HSE06 predicts that In₆AgTl₃Li₂Se₁₂ (Cm) has a calculated band gap of 1.11 eV. r2SCAN+rVV10 predicts that CsKIn2F6 (Pc) has a hole self-trapping energy of 1.58 eV and a depth of the self-trapped hole's level of 3.16 eV. r²SCAN predicts that the (311) surface plane of Zr₂N (zirconium nitride) (Fd-3m) has a surface energy of 1.99 J/m2. r²SCAN predicts that the Ca-Pt-Cu-Zn compound CaPt₁₀Cu₁₈Zn₃ (P4/mmm) has a volume of 13.3 Å³/atom. HSE06 predicts that Bi₂V₄O₁₃ (bismuth vanadium oxide) (Cmc2₁) has a calculated least direct gap of 2.49 eV and a calculated band gap with spin-orbit coupling of 2.35 eV. an optimally tuned hybrid (PBE-based) gives alpha-SnS (Pnma) a tuned share of exact exchange at short range of 20.9 % and a spread of the Wannier function that it's tuned on of 2.69 Å². PBE0 predicts that Ca₂Ta₂O₇ (calcium tantalum oxide) (Fd-3m) has a calculated band gap of 4.61 eV. HSE06 gives wurtzite GaN (P63mc) a calculated band gap of 3.20 eV. When it is measured, the band gap is 3.4 eV (wurtzite, at Γ). r²SCAN predicts that LuPtAs (lutetium platinum arsenide) (P-6m2) has an energy of formation of -1.24 eV/atom. r2SCAN+rVV10 gives Cr₂ZrTe₄ (chromium zirconium telluride) (P-3m1) a shear modulus of 25 GPa and a Young's modulus of 62 GPa. HSE06 predicts that AlTe (C2/m) has a calculated least direct gap of 2.32 eV. r²SCAN gives the Na-Mn-Pt compound Na₂MnPt₃ (R-3m) a largest atomic moment of 4.04 μB, a magnetisation of 0.00 T, a size of the spin polarisation at Fermi level of 0.00 % and a lead of parallel spins over the best other order of -106 meV per magnetic atom. r²SCAN predicts that SnIr₂Sb₄Te (Pnnm) has a net moment of 0.00 μB/atom. r2SCAN+rVV10 gives orthorhombic RhLaO₃ a density of 7.75 g/cm³ and a cohesive energy of 6.15 eV/atom. In experiments on it, the density is 7.866 g/cm³ (perovskite, from unit-cell volume). r2SCAN+rVV10 gives NbS₃ (niobium sulfide) (P2₁/m) an exfoliation energy of 23.1 meV/Å². r²SCAN gives the (001) surface plane of HgIr₂Se₄ (mercury iridium selenide) (P2₁/m) a work function of 5.13 eV. r2SCAN+U predicts that LiNiVO4 (P2/c) has an energy of formation of -2.13 eV/atom. the study of a defect (r2SCAN, against HSE06's band edges) predicts that interstitial H in TiSi5O12 (C2) has a defect's formation energy in mid-gap, under the growth that favours it of 0.81 eV. r²SCAN predicts that the Mg-Ti-Pt compound MgTiPt₂ (Fm-3m) has a volume of 15.6 Å³/atom. r²SCAN predicts that the (0001) surface of CaLaBiHfO6 (R3) has a surface energy of 1.02 J/m2. r²SCAN gives La₄GeN₃(101) (P2₁/m) (remark: on (101), with the saddle 0.25 eV below the gas) a barrier to splitting gaseous NH3 in r2SCAN of 0.00 eV. r²SCAN predicts that HfGe₂O₆ (C2/c) has a density of 5.52 g/cm³, an energy above competing phases of 72 meV/atom and a cohesive energy of 5.87 eV/atom. HSE06 predicts that Al₂SeO₆ (P4₂/mnm) has a calculated least direct gap of 3.49 eV and a calculated band gap with spin-orbit coupling of 3.50 eV. r²SCAN predicts that TmNi4P2 (P42/mnm) has a shear modulus of 86 GPa and a Young's modulus of 224 GPa. PBE0 predicts that Sr₂₃HgZr₄O₃₂ (strontium mercury zirconium oxide) (Cmmm) (remark: with spin-orbit coupling) has an energy above competing phases of 31 meV/atom. r²SCAN gives Mg₂CdSb₂ (magnesium cadmium antimonide) (Ibca) a net moment of 0.00 μB/atom. r2SCAN+rVV10 gives Zn₄K₄H₆Te₃ (Cmc2₁) a volume of 22.2 Å³/atom. r2SCAN0 predicts that ordered Al₈Hf₃Ge₀.₅Si₀.₅O₂₀ (Pmm2) has a density of 5.53 g/cm³. r²SCAN predicts that K₂SnAs₂O₈ (P-3) has a net moment of 0.00 μB/atom. HSE06 predicts that CaTh₄As₆O₂₄ (P1) has a calculated least direct gap of 6.16 eV. r2SCAN+rVV10 gives Pr2ZrS5 (Pnma) (remark: 4f moments left out) a net moment of 0.00 μB/atom. r²SCAN gives AlBiTeO₆ (Pna2₁) a density of 7.25 g/cm³, an energy above competing phases of 45 meV/atom and a cohesive energy of 4.59 eV/atom.